intermetallic Ni5Co6 (C2/m); MACE-MPA-0 (machine-learned potential); Debye temperature Θ_D from the average sound velocity: 535.7 K
intermetallic Sr2Au3Al (Pmm2); GGA-PBEsol; Debye temperature Θ_D from the average sound velocity: 165.4 K
Zr4Pt4SnGeSi2 (Pm); HSE; Debye temperature Θ_D from the average sound velocity: 337.5 K
indium gallium aluminum nitride (In2Ga2AlN5) (C2); PET-OMat-S (machine-learned potential); Debye temperature Θ_D from the average sound velocity: 529.9 K
ordered In0.6Ga0.4As (C2); GGA-PBEsol; Debye temperature Θ_D from the average sound velocity: 267.4 K
Sr2Mg2GaSn (P21/m); PET-OMAD-S (machine-learned potential); Debye temperature Θ_D from the average sound velocity: 241.7 K
Pb2Hg2SeS3 (P3m1); PET-MAD-S 1.6 (machine-learned potential); Debye temperature Θ_D from the average sound velocity: 143.2 K
intermetallic IrCo2Al4 (Cmmm); r²SCAN; Debye temperature Θ_D from the average sound velocity: 512.6 K
intermetallic Ta9Nb2 (C2/m); GGA-PBEsol; Debye temperature Θ_D from the average sound velocity: 267.5 K
lutetium pyrogermanate (Lu2Ge2O7) (C2/m); GGA-PBEsol; Debye temperature Θ_D from the average sound velocity: 387.0 K
BaSr2Cu (R-3m); GGA-PBEsol; Debye temperature Θ_D from the average sound velocity: 110.8 K
intermetallic YPdAuAg (I-4m2); GGA-PBEsol; Debye temperature Θ_D from the average sound velocity: 238.4 K